Simulation summary

Compound, Symmetry, System, Method, Computed VBM–CBM gap [eV], experiment
SiO2, P6222, -, SCAN, 6.20, SiO2 (phase not stated): band gap = 9.0 eV (indirect)
BiSbSeTe2, C2/m, -1.5% biaxial strain in the (100) plane, optB88-vdW, 0.00, -
In3P2As, P3m1, -, PBE0@PBE, 1.74, -
GaAl4As5, Imm2, +0.5% uniaxial strain along [001], HSE06@PBE, 2.01, -
ZnSnS2, R3m, -, r2SCAN, 1.14, -
PdAu2Ag2Sb, P-4m2, -, LDA, 0.00, -
InGaAsSb, R3m, -1.5% biaxial strain in the (0001) plane, PBE+D3(BJ), 0.00, -
Mg2Cd3O5, Imm2, -, HSE03, 1.68, -
B4N2AsP, P1, +1% uniaxial strain along [001], PBEsol, 0.00, -
NbSnSe4, P-3m1, -, LDA, 0.00, -
SnGeN2, Ima2, +0.5% biaxial strain in the (001) plane, PBE+D3, 0.68, -
W4Mo3, Fmm2, -1.5% biaxial strain in the (001) plane, PBEsol, 0.00, -
tetragonal perovskite lead(II) titanate, -, +1.6% uniaxial strain along [110], HSE06, 2.86, -
HfMoNbSe6, P3m1, -, rev-vdW-DF2, 0.00, -
In3GaSe3S, P3m1, -, GW (G0W0@PBEsol), 0.96, -
TaNbO4, Pmn21, -, HSEsol, 0.00, -